Cr$_{4}$AgZnTe$_{2}$Se$_{6}$ [R3m, rhombohedral] by hybrid DFT (HSE06) (remark: doubtful: it includes the strain energy of another functional's geometry) → excess enthalpy over a mechanical mixture of F$\bar{4}$3m Cr$_{4}$AgZnTe$_{8}$ and F$\bar{4}$3m Cr$_{4}$AgZnSe$_{8}$ 15.73 meV per atom